Calculated properties

When the (10-11) surface plane of Ca4Ag2Ga (R-3m) (film thickness 8.8 Å) is calculated with PBEsol, the WF is 2.77 eV.
We ran PBEsol on the (10-10) surface plane of ZrTi5 (P-62m) (film thickness 13.3 Å) and found that its WF is 3.28 eV.